Simulation summary

compound & symmetry & system & functional & remark & result \\
\hline
zinc blende GeSi & - & H interstitial defect, μi = μi(pure element) for every species & r2SCAN with HSE06 band edges & not checked against measurements & energy of defect formation with the Fermi level at the gap centre 1.47 eV; stable charge state q at midgap EF -1 e \\
Ta3N5 & Cmcm & H on N's site, on the 8f site with 3 Ta neighbours at a mean 2.01 Å, with the pure elements as reservoirs & hybrid DFT (HSE06) & not checked against measurements & energy of defect formation with the Fermi level at the gap centre 0.23 eV; stable charge state q at midgap EF 2 e; E_form at the VBM (q = +2) -2.04 eV \\
monoclinic InAl7N8 & No. 8 & substitutional Ti on the Al site, at the 4b lattice site of an ordered alloy, with 4 nitrogen neighbours averaging 1.90 Å from the site, atoms exchanged with the pure elemental phases & hybrid DFT (HSE06) & a hybrid suits this metal reservoir poorly; not checked against measurements & energy of defect formation with the Fermi level at the gap centre -0.16 eV; stable charge state q at midgap EF 1 e; E_form at the VBM (q = +1) -2.44 eV; E_form at the VBM (q = 0) 0.84 eV \\
anatase TiO2 & No. 141 & substitutional Br on the O site, μi = μi(pure element) for every species & r2SCAN with HSE06 band edges & not checked against measurements & energy of defect formation with the Fermi level at the gap centre 3.79 eV; stable charge state q at midgap EF 1 e \\
2H-MoS2 & No. 194 & Li interstitial defect, μi = μi(pure element) for every species & hybrid DFT (HSE06) & a lower state may be missing; not checked against measurements & energy of defect formation with the Fermi level at the gap centre -1.05 eV; stable charge state q at midgap EF 1 e; E_form at the VBM (q = +1) -1.77 eV \\
hexagonal BN & - & Li interstitial defect, μi = μi(pure element) for every species & hybrid DFT (HSE06) & a lower state may be missing; not checked against measurements & energy of defect formation with the Fermi level at the gap centre 0.06 eV; stable charge state q at midgap EF 1 e; E_form at the VBM (q = +1) -2.70 eV; E_form at the VBM (q = 0) 2.53 eV \\
LiNbO3-type LiTaO3 & - & substitutional Gd on the Li site, μi = μi(pure element) for every species & hybrid DFT (HSE06) & the guest's 4f shell is frozen; not checked against measurements & energy of defect formation with the Fermi level at the gap centre -3.87 eV; stable charge state q at midgap EF 2 e; E_form at the VBM (q = +2) -9.36 eV \\
cristobalite-like GeSe2 & No. 122 & substitutional P on the Se site, μi = μi(pure element) for every species & hybrid DFT (HSE06) & not checked against measurements & energy of defect formation with the Fermi level at the gap centre 1.51 eV; stable charge state q at midgap EF -1 e; E_form at the VBM (q = +1) 1.00 eV; E_form at the VBM (q = 0) 1.58 eV; E_form at the VBM (q = -1) 2.75 eV \\
rhombohedral Pb2ZrTiO6 & No. 160 & substitutional Hf on the Ti site, μi = μi(pure element) for every species & hybrid DFT (HSE06) & a hybrid suits this metal reservoir poorly; not checked against measurements & energy of defect formation with the Fermi level at the gap centre -1.09 eV; stable charge state q at midgap EF 0.00 e; E_form at the VBM (q = 0) -1.09 eV \\
rhombohedral GeTe & - & substitutional Ag on the Ge site, μi = μi(pure element) for every species & hybrid DFT (HSE06) & not checked against measurements & energy of defect formation with the Fermi level at the gap centre -0.44 eV; stable charge state q at midgap EF -1 e; E_form at the VBM (q = -1) -0.07 eV \\
β-Si3N4 & - & substitutional Li on the Si site, μi = μi(pure element) for every species & rev-vdW-DF2 with HSE06 band edges & an unsure finite-size correction; not checked against measurements & energy of defect formation with the Fermi level at the gap centre 3.50 eV; stable charge state q at midgap EF -3 e \\
monoclinic ScAl7N8 & No. 8 & substitutional Sn on the Al site, alloy with ordered site occupancy, 2a crystallographic site with 4 adjacent nitrogen atoms, 1.91 Å away on average, μi set to the energy per atom of each pure element & r2SCAN with HSE06 band edges & not checked against measurements & energy of defect formation with the Fermi level at the gap centre 3.86 eV; stable charge state q at midgap EF 1 e \\